Calculated properties

Crystal, Symmetry, observed, Theory, Calculated energy gap [eV]
Ba2Sr(PO4)2, R-3m, -, HSE06, 7.2
AsK3Se3, P2_13, -, r²SCAN+rVV10, 2.4
Ag4Ge2HgS7, Cc, -, HSE06, 1.6
ScAl(BO3)2, R-3, -, HSE06, 6.4
rock-salt GeTe, -, "GeTe (R3m): optical gap 0.8 eV (crystalline, approximate absorption edge, probably Burstein-shifted above the true gap)", HSE06, 0.4
HfMoSb4, Cm, -, HSE06, 0.0
Sc4Al2O9, P21/c, -, r²SCAN, 4.9
marcasite-type As2Os, -, "optical gap 0.9 eV (300 K, direct)", HSE06, 1.3